First-principles data

formula & space group & system & functional & remark & formation energy per atom [eV atom⁻¹] \\
\hline
Zr4Ni4LiAg & P4/mbm & - & r2SCAN & - & -0.3 \\
ZrMoSi & Pnma & - & PET-OMat-S (machine-learned potential) & - & -0.7 \\
Ti6CrOsRu4 & Immm & - & PBEsol & - & -0.6 \\
Li2SiSe2S & Cmc21 & - & PBEsol & - & -0.9 \\
Mg4MnSe4Te & I-4 & - & r2SCAN & - & -1.3 \\
Hg5PbS3Se3 & P3m1 & - & HSE06 & doubtful: it includes the strain energy of another functional's geometry & -0.3 \\
GdCr2Ge2 & I4/mmm & - & rMS-RPBEl & - & -0.5 \\
Rb2Ag2HfSe4 & C222 & - & HSE06 & doubtful: it includes the strain energy of another functional's geometry & -1.1 \\
Sn3SbO4F3 & R3 & - & LDA & doubtful: it includes the strain energy of another functional's geometry & -1.9 \\
In3NSb2 & Cm & - & mBEEF & doubtful: it includes the strain energy of another functional's geometry & 0.2 \\
Mg5Mn2Se3Te4 & R3m & - & HSE06 & - & -1.1 \\
Lu2S2Te & P-3m1 & - & SOGGA & - & -1.7 \\
Zr4S2Se5Te & P3m1 & - & MS-B86bl & doubtful: it includes the strain energy of another functional's geometry & -1.3 \\
BaLaFeO4 & I4mm & - & MS-PBEl & doubtful: it includes the strain energy of another functional's geometry & -2.5 \\
Ba3RuFe2S9 & P-3m1 & - & r2SCAN & doubtful: it includes the strain energy of another functional's geometry & -1.1 \\
Pt3Zn7 & Amm2 & - & PET-OMat-S (machine-learned potential) & - & -0.4 \\
MgCd3S2Se2 & R-3m & - & r2SCAN+rVV10 & doubtful: it includes the strain energy of another functional's geometry & -0.9 \\
ordered In0.2Ga0.8Sb & Cm & - & PBEsol & - & -0.1 \\
CuMoSe4 & P1 & P1 order with 67% unlike pairs & PBEsol & - & -0.2 \\
BiIn2GaTe6 & Cm & - & rev-vdW-DF2 & - & -0.2 \\
Mg3Pd4Al & I4/mmm & - & PET-MAD-S 1.6 (machine-learned potential) & - & -0.8 \\
Hf5S4 & I4/m & - & r2SCAN & - & -1.3 \\
In2C3P6 & Cmmm & - & SevenNet-0 (machine-learned potential) & doubtful: it relaxed to a cell whose proportions differ from the given one's by over 8% & 0.6 \\
BeAu2SiTe4 & I-42m & - & r2SCAN & - & -0.1 \\
Zr4Fe7Ge6 & Im-3m & - & MACE-MPA-0 (machine-learned potential) & - & -0.5 \\
FeCo2Pt3 & Cm & - & MACE-MPA-0 (machine-learned potential) & doubtful & 0.0 \\
Ru2P2SeS & P-1 & ordered, space group P-1, 36% unlike pairs & PBEsol & - & -0.6 \\
Ti6C5S & C2/m & - & SevenNet-0 (machine-learned potential) & - & -1.0 \\
Hf3Nb2O10 & R-3m & - & OFR2 & doubtful: it includes the strain energy of another functional's geometry & -3.1 \\
ordered Fe3Sn0.5Si0.5 & R-3m & - & SevenNet-l3i5 (machine-learned potential) & - & -0.2 \\
ZnHfO3 & R-3c & - & PBEsol & - & -2.7 \\
Cr3W6Re2 & C2/m & - & r2SCAN & - & 0.2 \\